First-principles data

rock-salt magnesium oxide (100) on orthorhombic ruthenium diarsenide (101) was studied in r²SCAN+rVV10, where its work of separation equals 0.53 J/m², its shortest distance across equals 2.76 Å and its interface dipole equals -0.91 eV.

Within r²SCAN+rVV10, perovskite gadolinium scandate (110) on orthorhombic AlInN2 (010) [wurtzite (10-10)] is found to have a work of separation of 1.62 J/m², a shortest distance across of 2.18 Å and an interface dipole of -2.08 eV.

cubic magnesium sulfide (100) on cubic gallium antimonide (110) was studied in r²SCAN+rVV10, where its work of separation equals 0.25 J/m², its shortest distance across equals 3.27 Å and its interface dipole equals 0.10 eV.

rhombohedral titanium(III) oxide (01-12) on ferroelectric orthorhombic hafnium oxide (210) was studied in r²SCAN+rVV10 (remark: this method failed a lab check: work of separation), where its work of separation equals 2.06 J/m².

half-Heusler YNiSb (110) on cubic cadmium selenide (110) was studied in r²SCAN+rVV10, where its work of separation equals 1.75 J/m², its shortest distance across equals 2.48 Å and its interface dipole equals -0.87 eV.

Within r²SCAN+rVV10, β′-TaRu (101) on hexagonal tungsten mononitride (0001) is found to have a work of separation of 6.16 J/m², a shortest distance across of 2.41 Å and a contact potential of -0.62 eV.

R-3m TlBiS2(0001) on R-3c Al2O3(0001) was studied in r²SCAN+rVV10, where its work of separation equals 0.58 J/m², its shortest distance across equals 2.36 Å and its interface dipole equals -0.06 eV.

orthorhombic potassium triselenide (100) on trigonal tellurium (10-10) was studied in r²SCAN+rVV10, where its work of separation equals 0.35 J/m², its shortest distance across equals 2.96 Å and its interface dipole equals 0.24 eV.